DFT results

crystal & symmetry & functional & reflectance (λ = 450 nm) [%] & reflectance (λ = 550 nm) [%] & reflectance (λ = 633 nm) [%] & reflectance (λ = 650 nm) [%] \\
\hline
Zn$_{3}$PdCa & Cmcm, #63 & r2SCAN & 66 & 76 & 78 & 78 \\
skutterudite EuRu$_{4}$P$_{12}$ & - & r2SCAN & 44 & 39 & 40 & 40 \\
Cu$_{4}$MgSb & F-43m, #216 & r2SCAN & 63 & 60 & 68 & 69 \\
Ag2SbAsS4 & Imma & r2SCAN & 57 & 57 & 55 & 54 \\